compound, space group, theory, solar absorptance αs (flat surface) [%], plasmonic figure of merit −ε′/ε″ at 633 nm, optical reflectivity at a wavelength of 633 nm [%]
Lu2Ni3B6, "Cmmm, no. 65", r²SCAN, 43, 0.24, 59